Calculated properties

PtNiAl3 [P3m1, no. 156] was studied in DFT-PBE, where its formation energy from the elements equals -0.80 eV per atom. Within DFT-PBEsol, NbW [I41/amd] (remark: doubtful: it includes the strain energy of another functional's geometry) is found to have a formation energy from the elements of -0.04 eV per atom. Within PET-OMat-S (machine-learned potential), fluorite-type lanthanum dihydride [Fm-3m, no. 225] (I4/mmm symmetry prior to optimization) is found to have a formation energy from the elements of -0.66 eV per atom. In experiments on LaH2 (Fm-3m), the formation enthalpy is -210 kJ/mol. Within r2SCAN+rVV10, BiSbS2I2 [Pmn21, no. 31] (remark: doubtful: it includes the strain energy of another functional's geometry) is found to have a formation energy from the elements of -0.60 eV per atom. Ag8S [F-43m, no. 216] was studied in MACE-MPA-0 (machine-learned potential), where its formation energy from the elements equals 0.24 eV per atom. Na2Hf3Cl8 [R-3m, no. 166] was studied in r2SCAN+rVV10 (remark: doubtful: it includes the strain energy of another functional's geometry), where its formation energy from the elements equals -1.69 eV per atom. FeAu4 [R-3m, no. 166] was studied in MACE-MPA-0 (machine-learned potential), where its formation energy from the elements equals 0.11 eV per atom. Au2In [P63/mmc, no. 194] was studied in DFT-PBEsol (remark: doubtful: it includes the strain energy of another functional's geometry), where its formation energy from the elements equals -0.07 eV per atom. In2GeHfO7 [Cm, no. 8] was studied in DFT-PBEsol, where its formation energy from the elements equals -2.17 eV per atom. Within PET-OMat-S (machine-learned potential), MoGe2C3 [P63mc, no. 186] is found to have a formation energy from the elements of 0.53 eV per atom. Within PET-OMat-S (machine-learned potential), Cd3ZnS4 [Cmmm, no. 65] is found to have a formation energy from the elements of -0.50 eV per atom. Within SevenNet-l3i5 (machine-learned potential), Cu4NF [P-43m, no. 215] is found to have a formation energy from the elements of 0.04 eV per atom. Within r2SCAN+D3(BJ), Al3B5As8 [P3m1, no. 156] is found to have a formation energy from the elements of 0.18 eV per atom. Within SevenNet-l3i5+D3(BJ) (machine-learned potential), AlB3N4 [P-6m2] is found to have a formation energy from the elements of -0.61 eV per atom. Zr2GeSiO8 [I-4, no. 82] was studied in DFT-PBE, where its formation energy from the elements equals -2.86 eV per atom. magnesium silicon nitride [P3m1, no. 156] was studied in PET-MAD-S 1.6 (machine-learned potential), where its formation energy from the elements equals -1.03 eV per atom.